compound	space group	case	theory	result
Al6C3N2	R-3m	molybdenum on the aluminum site (next to 3 C), 1 in 18	PBEsol+DMFT	largest paramagnetic-state d-shell local moment at long times 1.149 μB; highest instantaneous on-site magnetic moment of the d electrons 1.950 μB
B2 cobalt monosilicide	-	palladium on the cobalt site, 1 in 16	r2SCAN	ΔE_sub 1.4 eV